V2O5 (P4mm), metal: Li, role: cathode, start: crystal | HSE06 | gravimetric Li capacity (1.5 V lower cut-off): 442 mAh/g | ΔV/V$_{0}$ after Li uptake to a lower cutoff of 1.5 V: -3 %